Task: estimate the HSE06 result for a (001)-oriented ZrGa₂Al₃ surface (C2/c) (3.9 Å film).
Answer: density of states within about 0.2 eV of the Fermi level 0.337 states/eV per atom

Q: What does vdW-DF-C09 give for Sr₂LaFe₃O₉ (P3̄m1)?
A: The net magnetic moment is 0.66 μB/atom.

Task: estimate the r2SCAN+rVV10 result for a ruthenium atom occupying a hafnium lattice site (Ru_Hf) in OII-HfO₂ (1 in 8).
Answer: substitution energy 9.45 eV

Q: What does HSE06 give for a carbon atom occupying a nitrogen lattice site (C_N) (site 1 of 8) in ScInAl₂N₄ (P3m1) (1 in 32) (remark: doubtful: it includes the strain energy of another functional's geometry)?
A: The substitution energy is 4.04 eV.